C<sub>2</sub>N<sub>4</sub>O<sub>4</sub>S<sub>3</sub> [C2/c, monoclinic], under 1.5 GPa pressure by rVV10 → directional harmonic mean hole mass ⟨1/m<sub>h</sub>*⟩⁻¹ 2.727 m₀
Ba2HFBr2 [P-4m2] by MS2 → directional harmonic mean hole mass ⟨1/m<sub>h</sub>*⟩⁻¹ 1.929 m₀
Pb<sub>3</sub>ZnTaNbO<sub>9</sub> [P3m1, trigonal] by PBEsol → directional harmonic mean hole mass ⟨1/m<sub>h</sub>*⟩⁻¹ 0.735 m₀
Cu<sub>3</sub>ScAl<sub>2</sub>Se<sub>6</sub> [C2, monoclinic] by rVV10 → directional harmonic mean hole mass ⟨1/m<sub>h</sub>*⟩⁻¹ 0.564 m₀, Hill-averaged shear modulus G<sub>H</sub> 14.08 GPa, modulus of elasticity (Hill average) 36.43 GPa, ν<sub>H</sub> 0.294
CsK2Ag3C6 [C2/m] by r2SCAN → directional harmonic mean hole mass ⟨1/m<sub>h</sub>*⟩⁻¹ 1.009 m₀
Cd<sub>3</sub>Se<sub>2</sub>S [Pm, monoclinic] by PBEsol → directional harmonic mean hole mass ⟨1/m<sub>h</sub>*⟩⁻¹ 0.200 m₀
cooperite (platinum monosulfide), under biaxial strain of +0.75% in the (001) plane by r2SCAN (remark: doubtful) → directional harmonic mean hole mass ⟨1/m<sub>h</sub>*⟩⁻¹ 0.460 m₀
K<sub>3</sub>InH<sub>2</sub>F<sub>4</sub> [C2/m, monoclinic] by r2SCAN (remark: doubtful) → directional harmonic mean hole mass ⟨1/m<sub>h</sub>*⟩⁻¹ 2.722 m₀
TiZrSnS6 [R-3], R-3 order with 100% unlike pairs by r²SCAN+rVV10 → directional harmonic mean hole mass ⟨1/m<sub>h</sub>*⟩⁻¹ 0.764 m₀, ΔE vs. R3 order 0.024 meV/atom
scheelite-type strontium molybdate, under 16 GPa pressure by HSE06 (remark: doubtful: two programs disagree under PBEsol) → directional harmonic mean hole mass ⟨1/m<sub>h</sub>*⟩⁻¹ 2.154 m₀
MgScInSiO<sub>6</sub> [R3, rhombohedral] by AM05 (remark: doubtful) → directional harmonic mean hole mass ⟨1/m<sub>h</sub>*⟩⁻¹ 2.837 m₀
AgGaSe<sub>2</sub>O<sub>8</sub> [C2/m, monoclinic], +3.6% [001] uniaxial strain by HSE06 (remark: doubtful: two programs disagree under PBEsol) → directional harmonic mean hole mass ⟨1/m<sub>h</sub>*⟩⁻¹ 3.528 m₀